First-principles data

Within r2SCAN ΔSCF, the magnesium–yttrium complex (Mg_Hf–Y_Zr) in ordered Hf0.5Zr0.5O2 [Pc] (polar orthorhombic phase, Hf and Zr in alternate (001) planes, charge -1, atom: Mg with 6 O at 1.99 to 2.22 Å, part of the defect) (remark: such values missed their lab check, which had only other elements; the frozen core may make Mg's shifts 10 to 20% too large) is found to have a core-level Mg 2p binding-energy shift (relative to Mg on Hf's site at charge -2) of 0.16 eV, an initial-state part of the Mg 2p shift (relative to Mg on Hf's site at charge -2) of 0.18 eV and a final-state (screening) part of the Mg 2p shift (relative to Mg on Hf's site at charge -2) of -0.02 eV.

Within PBEsol ΔSCF on r2SCAN geometries, the aluminum–vacancy complex (Al_Mg–V_O) in MgO (charge +1, atom: Mg with 5 O at 2.08 to 2.12 Å, 2.1 Å from the defect) (remark: such values missed their lab check, which had only other elements; the frozen core may make Mg's shifts 10 to 20% too large) is found to have a core-level Mg 2p binding-energy shift (relative to the perfect crystal) of 0.12 eV.